PBE+U gives Sb4FeAl7O18 (P2) a heat of formation of -2.74 eV atom⁻¹.
DFT-PBEsol predicts that HfZrO4 (HZO) (C2/m) (remark: doubtful: it includes the strain energy of another functional's geometry) has a heat of formation of -3.46 eV atom⁻¹.
PET-OMAD-S (machine-learned potential) predicts that InGaAsCl (P3m1) (remark: doubtful: it includes the strain energy of another functional's geometry) has a heat of formation of -0.16 eV atom⁻¹.
RPBE gives Au3P (P-3m1) (remark: doubtful: it includes the strain energy of another functional's geometry) a heat of formation of 0.28 eV atom⁻¹.
DFT (LDA) predicts that MoVC2 (P-3m1) has a heat of formation of -0.14 eV atom⁻¹.
DFT-PBE gives W3MoS6Se2 (P3m1) (remark: doubtful: it includes the strain energy of another functional's geometry) a heat of formation of -0.78 eV atom⁻¹.
PW91 predicts that Fe2CoMnNi4 (Pmmm) (remark: doubtful: it includes the strain energy of another functional's geometry) has a heat of formation of -0.05 eV atom⁻¹.
rev-vdW-DF2 gives Ge2Sn (I4/mmm) a heat of formation of 0.21 eV atom⁻¹.
PET-OMat-S (machine-learned potential) predicts that V2IrNiSi2 (R3m) has a heat of formation of -0.22 eV atom⁻¹.
MS2 gives Li6NBr3 (I4/m) (space group Cm before optimization) (remark: doubtful: it includes the strain energy of another functional's geometry) a heat of formation of -1.14 eV atom⁻¹.
PBEsol+D3 predicts that Cs2Ge2Cl3Br3 (P-4m2) (remark: doubtful: it includes the strain energy of another functional's geometry) has a heat of formation of -1.64 eV atom⁻¹.
WC predicts that rutile titania (P4_2/mnm) (remark: doubtful: it includes the strain energy of another functional's geometry) has a heat of formation of -3.12 eV atom⁻¹. As measured, it has a formation enthalpy of -3.26 eV/atom (rutile, 298.15 K).